With r2SCAN meta-GGA, we obtain for an O atom (bonded to 2 In, 1 Ga and 1 Zn; 3.70 Å from the defect) at interstitial H (charge +1; as a hydroxyl; nearest metals Ga at 2.3 Å, Ga at 2.7 Å, Zn at 2.7 Å, In at 2.8 Å and Zn at 3.0 Å) in amorphous InGaZnO4 (cooled at 270 K/ps) (remark: not checked against measurements; a learned potential made the glass; without the cell's charged background, about 0.2 eV higher per unit of positive charge; with the core hole its sign may differ) an O 1s binding energy shift in the initial-state approximation, relative to the O mean in the pristine film of 0.88 eV and an O 1s binding energy shift without final-state effects, relative to the same atom in the absence of the defect of 0.22 eV.
Calculations on a Ga atom (neighbours O at 1.86, 1.86 and 1.87 Å; H at 1.59 Å; nearest metal In at 3.06 Å; 1.59 Å from the defect) at an O vacancy holding one H (charge -1; as H on metal; the missing O was bonded to 1 In, 1 Ga and 1 Zn; nearest metals Ga at 1.6 Å, In at 2.2 Å, Zn at 2.9 Å, In at 3.3 Å and In at 3.5 Å) in amorphous In-Ga-Zn oxide (In:Ga:Zn = 5:1:6) with LAK on r²SCAN geometries (remark: such values missed their lab check; a learned potential made the glass; it may ionize in a larger cell; metals trap two of the electrons, and in HSE06 such forms are almost never as stable as charge +1) yield a ⁷¹Ga NMR quadrupolar coupling parameter C_Q of -15.3 MHz and a quadrupole asymmetry parameter η of 0.60.